Computed values

At the HISS level, an ordinary Si–Si bond in the vicinity of the interface of nitrided SiO2 with (001) silicon (located in Si, interface 1 at a distance of 1.2 Å) (remark: one site in one model; shallow levels aren't counted) shows a stable charge across the gap of Si of 0.00 e.